Computed values

* clean ruthenium (0001) surface, reaction Ru(dmbd)(CO)3 → Ru(dmbd)(CO)2* + CO* (Ru(dmbd)(CO)3 = tricarbonyl(2,3-dimethylbutadiene)ruthenium) at a full inhibitor layer of acetic acid (bound by AcOH → C2H3O2* + ½ H2; 7.6 per nm²), less one molecule per cell,, slab cell with a surface area of 1.57 nm²: r2SCAN+rVV10 (remark: not checked against measurements; a spectator ligand has slipped on or left its metal; the inhibitors move aside, over an unknown barrier) energy of the adsorbed products relative to the separated reactants 0.70 eV
* fluorinated β-Ga2O3(010), with 11.6 F per nm², ligand transfer F* + Zn(C2H5)2 → C2H5* + ZnF(C2H5), which hands C2H5 to a top Ga atom (originally bonded to 3 F and 2 O), 1.37 nm² cell: RPBE//r2SCAN+rVV10 (remark: not checked against measurements; the surface is metastable, as it has a lower form) reaction energy before product desorption, relative to the separated reactants -0.26 eV, ΔEr between separated reactants and separated products, surface in its lowest-lying structure found -0.60 eV
* surface reaction cyclo[CH(O)CHCH₂CH₂CHCH](ads) → chd(ads) + O(ads) on Ir(111), chd: 1,3-cyclohexadiene: RPBE//rev-vdW-DF2 (remark: not checked against measurements) reaction energy relative to isolated adsorbed species, without coadsorbate interactions -0.51 eV
* BHCl* → BH* + Cl* on W(110): RPBE//rev-vdW-DF2 (remark: not checked against measurements) reaction energy relative to isolated adsorbed species, without coadsorbate interactions -0.65 eV
* hydrogenated amorphous silicon carbonitride (a-SiCN:H, 39 at.% H, Si₃₆N₂₂C₂₈H₅₄ cell), reaction Si-CH3 + HCl → Si-Cl + CH4 of one molecule with one Si-CH3 bond, one bond selected for low ETS, r = 1.87 Å, θ(Si–C–X) = 111°/111°/112°, nearest neighbors of attacked Si: 1 N and 3 C, of leaving C: 3 H and 1 Si: r2SCAN+rVV10 (remark: this method missed its lab check on reaction energies; the glass is a bond-switching model) energy change on reaction (starting from the free gas and the empty glass, by-product lost to the gas phase, negative if energetically favoured) -1.32 eV
* a-HfO₂ (6.7 OH/nm²), reaction C6H11* + H2 → C6H12 + H* at a full inhibitor layer of 3-hexyne (bound by hexyne + H* → C6H11*; 2.5 per nm²), slab cell with a surface area of 1.19 nm²: ωB97M-V//r2SCAN+rVV10 (remark: r2SCAN+rVV10 missed its lab check on layers' densities and losses; one patch of a glass that a learned potential made) ΔE_rxn (separated reactants → separated products) -0.24 eV
* CH₂NH* → CHNH* + H* on Mo(321): optB88-vdW//rev-vdW-DF2 (remark: not checked against measurements) reaction energy relative to isolated adsorbed species, without coadsorbate interactions -0.44 eV
* elementary step *TiCl₃ → *TiCl₂ + *Cl on the Si/Ti-terminated (131) facet of TiSi₂ (C54 structure, a < b < c): optB88-vdW//rev-vdW-DF2 (remark: this method puts whole depositions too far uphill) reaction energy relative to isolated adsorbed species, without coadsorbate interactions -0.17 eV
* vitreous AlN, reaction Al-N + HF → Al-F + H-N of one molecule with one Al-N bond, for one 1.9 Å Al–N linkage taken as typical, its attacked Al having 4 bonds to N and its outgoing N bridging 4 Al at 112°, 116° and 121° to the linkage: rev-vdW-DF2 on r2SCAN+rVV10 geometries (remark: the same calculation in r2SCAN+rVV10 missed its lab check on reaction energies; a learned potential made the glass; other bonds change too; the search is unsure in glasses with a metal; the molecule falls apart with no barrier; the attacked bond doesn't fully break) net reaction energy E_rxn (reference: molecule in vacuum and empty glass matrix, negative values favorable) 0.44 eV
* amorphous SiO₂ with a methylated surface, used as a model of SiOCH, having 2.8 Si-CH₃ and 1.4 OH per square nanometer, reaction O-H* + HfCp(OMe)3 → O-Hf(OMe)3* + CpH (HfCp(OMe)3 = (cyclopentadienyl)trimethoxohafnium), slab cell with a surface area of 1.45 nm²: optB88-vdW//r2SCAN+rVV10 (remark: not checked against measurements; one patch of a glass that a learned potential made; the slab may have a lower form) energy of the adsorbed products relative to the separated reactants -0.95 eV, ΔE_rxn (separated reactants → separated products) -0.52 eV, reaction energy between isolated reactants and isolated products, surface annealed -0.93 eV, by-product desorption energy 0.43 eV
* the reaction MoOI* → MoI* + O* on Si-terminated tetragonal MoSi2(112): RPBE//rev-vdW-DF2 (remark: this method puts whole depositions too far uphill) reaction energy relative to isolated adsorbed species, without coadsorbate interactions -0.02 eV
* clean platinum (111) surface, reaction HfCpCl3 → C5H4Cl3Hf* + H* (by C-H scission; HfCpCl3 = trichloro(cyclopentadienyl)hafnium), slab cell with a surface area of 1.07 nm²: r2SCAN+rVV10 (remark: not checked against measurements; its electronic state is in doubt) reaction energy to the adsorbed products relative to the separated reactants (annealed surface) -2.16 eV
* reaction SiN(CH3)2* → N(CH3)2* + Si* on Si-terminated tetragonal WSi2(112): optB88-vdW//rev-vdW-DF2 (remark: not checked against measurements) reaction energy relative to isolated adsorbed species, without coadsorbate interactions -0.41 eV
* β-Si3N4(0001) with 6.0 OH and 6.0 NH per nm², reaction O-H* + Ru(EtCp)(NC4H4) → O-Ru(EtCp)* + pyrrole (Ru(EtCp)(NC4H4) = (ethylcyclopentadienyl)(pyrrolyl)ruthenium), 1.50 nm² cell: rev-vdW-DF2//r2SCAN+rVV10 (remark: not checked against measurements; the slab has a lower form) energy of the adsorbed products relative to the separated reactants -0.14 eV, ΔE_rxn (separated reactants → separated products) 0.88 eV, by-product desorption energy 1.02 eV
* the reaction Ti(NH3)CpCl2* → Ti(NH2)CpCl2* + H* on N/Ti-terminated TiN(100): r2SCAN+rVV10//rev-vdW-DF2 (remark: this method puts whole depositions too far uphill) reaction energy relative to isolated adsorbed species, without coadsorbate interactions -0.80 eV
* dimerized Si(100)-(2×1) surface saturated with one H atom per dimer atom, reaction Si-H* + MoCl5 → Si-Cl* + MoHCl4 at a full inhibitor layer of butylphosphonic acid (bound by BuPO3H2 + H* → PC4H10O3* + H2; 5.1 per nm²), less one molecule per cell,, slab cell with a surface area of 1.18 nm²: optB88-vdW//r2SCAN+rVV10 (remark: not checked against measurements) energy of the adsorbed products relative to the separated reactants -0.42 eV, ΔE_rxn (separated reactants → separated products) 0.59 eV
* reaction Zn(C2H5)(acac)* → Zn(acac)* + C2H5* on Ni(111), acac: acetylacetonate: r2SCAN+rVV10//rev-vdW-DF2 (remark: this method puts whole depositions too far uphill) reaction energy relative to isolated adsorbed species, without coadsorbate interactions -0.09 eV
* the reaction CH3NHCH2* → CH3NHCH* + H* on Co(0001): optB88-vdW//rev-vdW-DF2 (remark: not checked against measurements) reaction energy relative to isolated adsorbed species, without coadsorbate interactions -0.03 eV
* otherwise hydrogen-covered (0001̄) face of 4H-SiC with bilayer steps, reaction H(g) + F* → HF(g) (abstraction by a radical) at a surface Si atom at a step's edge, Si-H at a neighbouring site, 2.62 nm² periodic surface cell: HSE06-D3(BJ)//r2SCAN+rVV10 (remark: not checked against measurements) ΔE_rxn from the separated reactants to the separated products 0.69 eV
* surface step BH₂OC(CF₃)(CHC(CF₃)(O))* → BHOC(CF₃)(CHC(CF₃)(O))* + H* on the Rh(211) surface: RPBE//rev-vdW-DF2 (remark: not checked against measurements) reaction energy relative to isolated adsorbed species, without coadsorbate interactions -0.50 eV
* reaction Mo((CH3)3CN)2(N(CH3)2)2(NH3)* → Mo((CH3)3CN)2(N(CH3)2)2* + NH3* on Mo/N-terminated β-Mo2N(001): optB88-vdW//rev-vdW-DF2 (remark: this method puts whole depositions too far uphill; the program warned about an electronic state) reaction energy relative to isolated adsorbed species, without coadsorbate interactions -0.92 eV
* clean copper (111) surface, reaction [C2F3O2]* + HfCl4 → Cl* + [C2F3O2]HfCl3* at a full inhibitor layer of CF3COOH (bound by CF3COOH → C2O2F3* + ½ H2; 6.1 per nm²), slab cell with a surface area of 1.48 nm²: optB88-vdW//r2SCAN+rVV10 (remark: not checked against measurements; a chelated product may be lower) energy of the adsorbed products relative to the separated reactants -0.33 eV
* reaction N2* → 2 N* on Al-terminated θ-CuAl2(001): rev-vdW-DF2 (remark: not checked against measurements; the surface itself rearranges) reaction energy relative to isolated adsorbed species, without coadsorbate interactions -2.56 eV